DFT results

formula; space group; system; theory; relaxed interlayer distance between layers 1 and 2 from the top [angstrom]; relaxed interlayer distance between layers 2 and 3 from the top [angstrom]; relaxed interlayer distance between layers 3 and 4 from the top [angstrom]
TiN; No. 225; freestanding (100) thin film (t = 1.06 nm), thickness: 5 atomic layers, adsorbate: F (ordered, top side only), coverage: 5.6 atoms/nm²; r²SCAN; 2.138; 2.138; 2.125